Q: What does r²SCAN+rVV10 give for the band of the skeletal bend at CH bonded to two C and Zr (the lower in wavenumber of 2 such; 2 modes per cell) at the reacting site after the step O-SiMe3* + ZrCp(NMe2)3 → O-Zr(C5H5)(NMe2)2* + SiMe3(NMe2) (earlier: SiMe3(NMe2) binds at O-H and loses NMe2 as HNMe2) on α-cristobalite SiO2(101) slab bearing 4.9 single silanols (≡Si-OH) per square nanometer of surface (A_cell = 1.6 nm²) (remark: not checked against measurements; the product may have lower forms)?
A: The out-of-plane IR intensity per cell is 0.2 km/mol.